According to DFT-r2SCAN, an O atom (bonded to 1 Ga and 3 Zn; 2.49 Å from the defect) at interstitial H (charge -1; as a hydroxyl; nearest metals Ga at 2.3 Å, Zn at 2.3 Å, Zn at 2.4 Å, Zn at 2.6 Å and Zn at 2.7 Å) in amorphous ternary oxide containing gallium and zinc in a mole ratio of 1 to 2 (remark: such values missed their lab check; a learned potential made the glass; metals trap two of the electrons, and in HSE06 such forms are almost never as stable as charge +1; includes a lasting rearrangement of the glass) has a C_Q (e²qQ/h) of ¹⁷O of -2.54 MHz and an asymmetry parameter η of the electric field gradient tensor of 0.50.
At the HSE06 on r2SCAN geometries level, an O atom (bonded to 2 In and 2 Zn; 3.36 Å from the defect) at an O vacancy holding one H (charge -1; as H on metal; the missing O was bonded to 1 Ga and 2 Zn; nearest metals Ga at 1.8 Å, Zn at 2.0 Å, Zn at 2.6 Å, Zn at 3.2 Å and Zn at 3.7 Å) in amorphous 1:1:2 indium-gallium-zinc oxide (remark: such values missed their lab check; a learned potential made the glass; it may ionize in a larger cell; metals trap two of the electrons, and in HSE06 such forms are almost never as stable as charge +1; includes a lasting rearrangement of the glass) shows a C_Q (e²qQ/h) of ¹⁷O of 2.47 MHz.
At the HSE06 on r2SCAN geometries level, an O atom (bonded to 1 In, 1 Ga and 1 Zn; to 1 In, 1 Ga and 2 Zn without the defect; 3.70 Å from the defect) at interstitial H (charge -1; as H on metal; nearest metals Zn at 1.6 Å, Zn at 2.0 Å, In at 2.7 Å, Ga at 2.8 Å and Zn at 3.1 Å) in InGaZnO4 quenched into the amorphous state at 270 K ps⁻¹ (remark: such values missed their lab check; a learned potential made the glass; usually not the lowest form at this charge; includes a lasting rearrangement of the glass) shows a C_Q (e²qQ/h) of ¹⁷O of 4.22 MHz.
According to r2SCAN with semicore states, an O atom (bonded to 2 In and 1 Ga at 1.94 to 2.13 Å) in amorphous ternary oxide containing indium and gallium in a mole ratio of 1 to 2 (pristine structure from quench run 1) (remark: such values missed their lab check; a learned potential made the glass) has a C_Q (e²qQ/h) of ¹⁷O of 5.14 MHz.
At the HSE06 on r2SCAN geometries level, an O atom (bonded to 1 In, 1 Ga and 1 Zn; 2.93 Å from the defect) at interstitial H (charge -1; as a hydroxyl; nearest metals Zn at 2.1 Å, Zn at 2.3 Å, Ga at 2.3 Å, In at 2.7 Å and In at 3.0 Å) in amorphous 2:1:1 indium-gallium-zinc oxide (remark: such values missed their lab check; a learned potential made the glass; it may ionize in a larger cell; metals trap two of the electrons, and in HSE06 such forms are almost never as stable as charge +1) shows a C_Q (e²qQ/h) of ¹⁷O of 5.34 MHz.
At the HSE06 on r2SCAN geometries level, an O atom (bonded to 4 In at 2.11 to 2.39 Å) in amorphous 10:1:1 indium-gallium-zinc oxide (pristine structure from quench run 1) (remark: such values missed their lab check; a learned potential made the glass) shows a C_Q (e²qQ/h) of ¹⁷O of 3.52 MHz.
According to LAK on r2SCAN geometries, an O atom (of a hydroxyl; neighbours Zn at 2.07 Å (which has 4 O), Zn at 2.13 Å (4 O), Zn at 2.24 Å (4 O); H at 0.988 Å; 0.99 Å from the defect) at interstitial H (charge -1; as a hydroxyl; nearest metals Zn at 2.2 Å, Zn at 2.4 Å, Zn at 2.4 Å, Zn at 2.4 Å and Zn at 2.4 Å) in amorphous ternary oxide containing indium and zinc in a mole ratio of 1 to 3 (remark: such values missed their lab check; a learned potential made the glass; it may ionize in a larger cell; metals trap two of the electrons, and in HSE06 such forms are almost never as stable as charge +1) has a C_Q (e²qQ/h) of ¹⁷O of -5.42 MHz and an asymmetry parameter η of the electric field gradient tensor of 0.42.
At the DFT-r2SCAN level, an O atom (bonded to 3 Ga; 3.43 Å from the defect) at interstitial H (charge +1; as a hydroxyl; nearest metals Ga at 2.4 Å, Ga at 2.5 Å, Ga at 3.0 Å, Ga at 3.3 Å and Ga at 3.4 Å) in amorphous Ga2O3 (remark: such values missed their lab check; a learned potential made the glass) shows a C_Q (e²qQ/h) of ¹⁷O of 6.14 MHz and an asymmetry parameter η of the electric field gradient tensor of 0.39.
According to DFT-r2SCAN, an O atom (bonded to 2 Ga; 3.88 Å from the defect) at an O vacancy (charge 0; the missing O was bonded to 2 Ga and 1 Zn; nearest metals Ga at 1.3 Å, Ga at 1.7 Å, Zn at 2.3 Å, Ga at 3.1 Å and Zn at 3.1 Å) in amorphous 1:3:6 indium-gallium-zinc oxide (remark: such values missed their lab check; a learned potential made the glass; the sign means little, as η is near 1) has a C_Q (e²qQ/h) of ¹⁷O of 5.23 MHz and an asymmetry parameter η of the electric field gradient tensor of 0.99.
At the DFT-r2SCAN level, an O atom (bonded to 3 In; 1.69 Å from the defect) at interstitial H (charge +1; as a hydroxyl; nearest metals In at 2.5 Å, In at 2.5 Å, In at 3.0 Å, In at 3.0 Å and In at 3.0 Å) in amorphous 5:1:3 indium-gallium-zinc oxide (remark: such values missed their lab check; a learned potential made the glass) shows a C_Q (e²qQ/h) of ¹⁷O of 2.96 MHz and an asymmetry parameter η of the electric field gradient tensor of 0.70.
At the LAK on r2SCAN geometries level, an O atom (bonded to 3 Ga; 1.72 Å from the defect) at interstitial H (charge -1; as a hydroxyl; nearest metals Ga at 2.4 Å, Ga at 2.4 Å, Ga at 2.4 Å, Ga at 2.5 Å and Ga at 2.8 Å) in amorphous 1:4:1 indium-gallium-zinc oxide (remark: such values missed their lab check; a learned potential made the glass; it may ionize in a larger cell; metals trap two of the electrons, and in HSE06 such forms are almost never as stable as charge +1) shows a C_Q (e²qQ/h) of ¹⁷O of 4.03 MHz.
At the DFT-r2SCAN level, an O atom (bonded to 1 In, 1 Ga and 1 Zn; 2.50 Å from the defect) at an O vacancy holding two H (charge 0; as two H on metals; the missing O was bonded to 3 In; nearest metals In at 2.0 Å, In at 2.2 Å, In at 2.3 Å, Ga at 3.0 Å and Zn at 3.1 Å) in amorphous 4:2:3 indium-gallium-zinc oxide (remark: such values missed their lab check; a learned potential made the glass) shows a C_Q (e²qQ/h) of ¹⁷O of 5.03 MHz and an asymmetry parameter η of the electric field gradient tensor of 0.80.
According to HSE06 on r2SCAN geometries, an O atom (bonded to 3 In and 1 Zn; 3.40 Å from the defect) at an O vacancy (charge 0; the missing O was bonded to 3 In and 1 Zn; nearest metals In at 1.7 Å, In at 2.1 Å, Zn at 2.3 Å, In at 2.4 Å and Zn at 3.3 Å) in amorphous In-Ga-Zn oxide (In:Ga:Zn = 4:1:1) (remark: such values missed their lab check; a learned potential made the glass; it may ionize in a larger cell) has a C_Q (e²qQ/h) of ¹⁷O of 1.96 MHz.